{"compound": "Pd₂Tl", "space_group": "Pnma, no. 62", "method": "r2SCAN meta-GGA", "magnetic moment [μB per atom]": 0.00}
{"compound": "Pd₅Se₈", "space_group": "P1̄, no. 2", "method": "r2SCAN meta-GGA", "magnetic moment [μB per atom]": 0.00}